DFT results

optB88-vdW//rev-vdW-DF2 gives the reaction Cu(P(CH3)3)(acac)(g) + 7/4 O2(g) → Cu(s) + CH3C(O)CHCO(g) + P(CH3)3(g) + CO2(g) + 3/2 H2O(g) (acac: acetylacetonate) (remark: this method missed its lab check, putting depositions too far uphill) an electronic energy of reaction of -5.79 eV, a Gibbs reaction energy at 200 °C, all gases at 1 bar each of -7.13 eV, a Gibbs reaction energy at 300 °C, all gases at 1 bar each of -7.39 eV and a Gibbs reaction energy at 400 °C, all gases at 1 bar each of -7.65 eV.

r2SCAN meta-GGA predicts that Hf on Ga's site next to interstitial O in β-Ga2O3 (C2/m) (charge -1, on the Ga site with 6 O at 1.94 to 2.07 Å) has a net atomic charge from Bader analysis for one O atom 1.0 Å from the center of the defect of -1.27 e, an avg. Bader charge (2 O sites, 1.9 Å from defect center) of -1.29 e, an avg. Bader charge (2 Ga sites, 2.3 Å from defect center) of 1.95 e, a net atomic charge from Bader analysis for one O atom 2.4 Å from the center of the defect of -1.33 e, a net atomic charge from Bader analysis for one O atom 2.6 Å from the center of the defect of -1.31 e and a net atomic charge from Bader analysis for one O atom 2.8 Å from the center of the defect of -1.31 e.

r2SCAN+rVV10 predicts that the added Hf atom (originally bonded to 6 F) carrying 4 NMe2 (the surface has 4 F fewer) on HfF₄ (100) with one HfF₄ unit added (A = 1.52 nm² per surface cell) (remark: a state may be metastable) has an atomic charge of Hf from Bader analysis of 2.49 e, a total Bader charge of the ligands of -2.17 e, an outward displacement of the Hf atom of 1.38 angstrom, a shortest Hf–surface bond length of 2.34 angstrom and a number of unbroken bonds between the Hf atom and the surface of 2.

r2SCAN meta-GGA predicts that InAlP₂:Be (P-4m2, [Be] = 6.8×10²⁰ cm⁻³, 6.25% of Al sites) (ordered alloy, periodically repeated neutral dopants, lattice constants fixed at the undoped r2SCAN values, no SOC) (remark: the same calculation in HSE06 missed its lab check) has a conductivity effective mass of the undoped host with the same number of holes in the rigid-band model of 0.661 m0 and an unscreened Drude plasma frequency of the pure host with equivalent rigid-band hole doping of 1.19 eV.

r2SCAN meta-GGA predicts that an Au interstitial in zinc-blende Ge₀.₅Si₀.₅ (ordered model, q = +1) (remark: rough, as an atom is too loosely held to be harmonic) has an Au–Si stretching force constant for the 3 nearest Si neighbors of 5.4 eV/Å² and an Au–Ge stretching force constant for the 3 nearest Ge neighbors of 5.4 eV/Å².

rev-vdW-DF2 gives the band of the C-H stretch of CH bonded to Al and two C (mixed with the C-H stretch of CH bonded to two C; one mode per cell) at the reacting site after the step RuCp2 → Ru(C5H5)* + C5H5* on bare Al(111) (1.1 nm² cell) (remark: not checked against measurements; the product may have lower forms) a per-cell infrared absorption intensity for light polarized normal to the surface of 0.0 km/mol.

r2SCAN+rVV10 gives the etch step (*Ge)3GeH + Cl2(g) → (*Ge)2GeHCl + *GeCl (Cl2 breaking the Ge-Ge back bond) on H-terminated Ge(111) (one H per surface Ge atom) (1.25 nm² slab model) (remark: not checked against measurements; a ligand bridges two atoms, which the equation doesn't show; other bonds change too) a ΔE (separated reactants → product) of -0.72 eV.

r2SCAN+rVV10 predicts that zinc blende BeO (no applied stress or strain) has a mean Be charge state from Bader partitioning, positive for electron loss of 1.75 e and a mean O charge state from Bader partitioning, positive for electron loss of -1.75 e.

RPBE at r2SCAN's lattice gives a vacancy of O next to interstitial H in theta-Al2O3 (C2/m) (charge +1, at a 3-fold site of O, Cs symmetry) (remark: the H fills the vacancy) a length of the shortest H–Al bond at the defect center of 1.707 angstrom.

PBEsol ΔSCF on HSE06 geometries gives an N atom (bonded to 1 Si at 1.77 Å and 3 Ga at 1.98 to 2.04 Å; bonded to the added Si; 1.4 Å into the GaN from the interface at the Ga face (0001) of GaN) at a Ga dangling bond (backed by three N) with Si in place of the Ga (charge +1; spin moment 1 μB; 0.8 Å into the GaN from the interface at the Ga face (0001) of GaN) in a stack of GaN capped with SiO₂ on its polar surfaces (remark: atoms' shifts narrowly missed their lab check; one small model of the interface; the mean of any spin-split line) a N 1s core-level shift (CLS) from the mean binding energy inside the GaN in the absence of the defect of 0.58 eV.

r2SCAN+rVV10 gives the band of the antisymmetric C-H stretch of CH3 bonded to N (the highest in wavenumber of 3 such; 2 modes per cell) at the reacting site after the step N-H* + Hf(NMe2)4 → N-Hf(NMe2)3* + HNMe2 on amorphous Si3N4 with 4.3 NH2 and 4.3 NH per nm² (1.2 nm² cell) (remark: such values missed their lab check in r2SCAN+rVV10; one small patch, and a learned potential made the glass; the product may have lower forms) a mean harmonic wavenumber weighted by IR intensity of 3133 cm^-1, an anharmonic vibrational frequency in the Morse approximation of 3004 cm^-1 and a harmonic wavenumber ν̃ of the deuterated analogue (D instead of H) of 2320 cm^-1.

RPBE on rescaled r2SCAN geometries gives an additional O atom in a-Ru₅₀Zr₅₀ (in one cell, at the highest saddle of the easiest endless path, with nearby atoms Zr 2.07, Ru 2.11, Zr 2.19, Ru 2.34 Å away, without zero-point energy) (remark: not checked against measurements; for H in metallic glasses such barriers are mostly above the measured ones; a learned potential made the glass) an E_a,perm (per atom, vs. triplet O₂ gas) of -2.23 eV and an E_a,diff of 1.73 eV.

RPBE ΔSCF on r2SCAN+rVV10 geometries predicts that a surface Pt atom (bonded to 9 Pt, and to Si of the adsorbate; 0.2 Å above the adsorbate-free surface's top heavy atom; one of 4 alike) beside reacted Si2Cl6 (split into Cl3Si (on Pt), Cl2Si (on Pt) and Cl (on Pt)) on clean Pt(111) (0.94 nm⁻² coverage) (remark: its lab check passed, but had no case like this; other products may be lower) has a Pt 4f7/2 BE (vs. E_F, one-point calibration to experiment) of 71.40 eV and a Pt 4f7/2 binding energy shift relative to the substrate peak of 0.34 eV.

DD-PBE0 on HSE06 geometries gives Al substituting for Zr next to Ta substituting for Zr in baddeleyite (zirconium oxide) (charge +1, spin 1/2, about C1 symmetry, nucleus: O with 1 Al at 2.07 Å and 2 Zr at 2.31 to 2.36 Å, with the most spin) (remark: a lower, rearranged state exists) an a_iso(¹⁷O) of -46.1 MHz, a ¹⁷O dipolar hyperfine coupling T (A∥ = a_iso + 2T) of -127 MHz, a nuclear quadrupole coupling constant of ¹⁷O of -14.2 MHz and an atomic spin population (Voronoi partitioning) of 0.868 electrons.

PW6B95-D3(BJ)//ωB97X-D3(BJ) gives the gas-phase protolysis WCl6 + PH3 → W(PH2)Cl5 + HCl (remark: the same calculation in ωB97M-V missed its lab check on transition metals' reaction enthalpies) a ΔH_rxn at 298 K of 52.9 kJ mol⁻¹.

r2SCAN+rVV10 gives a gain peak (mostly the antisymmetric N-C stretch of CH3 bonded to N) in the infrared difference spectrum (after less before, reacting groups only, field normal to the surface, 20 cm-1 line width) of the step La-O-H* + Hf(NMe2)4 → La-O-Hf(NMe2)3* + HNMe2 (earlier: LaCp3 binds at O-H and loses Cp as CpH, then H2O replaces the grafted group's Cp with OH, releasing CpH (twice)) on α-cristobalite SiO2(101) with 4.9 single silanols per nm² (1.6 nm² cell) (remark: not checked against measurements; other bonds also changed, which the equation doesn't show; the product may have lower forms) an IR intensity increase ΔI per cell, as one line of the same peak height of 30 km/mol.